Computed values

Task: estimate the r2SCAN+U result for CoV2O5 [C2/c].
Answer: average volume per atom 12 Å³/atom